| Formula | Symmetry | Case | Method | n(0) (IPA, with SOC) | Static birefringence Δn (IPA, with SOC) |
|---|---|---|---|---|---|
| SnSr3Te4 | I4/mmm | gap: HSE06, wavelength: 589, thickness: 500 | r²SCAN with spin-orbit coupling, by independent particles and with the shift to HSE06's gap, at long wavelengths | 3.06 | 0.478 |
| Sr2Ca2SbBr5 | Immm | gap: HSE06, wavelength: 589, thickness: 500 | r²SCAN with spin-orbit coupling, by independent particles and with the shift to HSE06's gap, at long wavelengths | 2.06 | 0.062 |
| AlO4W | C2/m | gap: HSE06, wavelength: 589, thickness: 500 | r²SCAN with spin-orbit coupling, by independent particles and with the shift to HSE06's gap, at long wavelengths | 2.32 | 0.441 |
| ordered K0.5Na0.5SbS2 | C2 | gap: HSE06, wavelength: 589, thickness: 500 | r²SCAN with spin-orbit coupling, by independent particles and with the shift to HSE06's gap, at long wavelengths | 2.55 | 0.527 |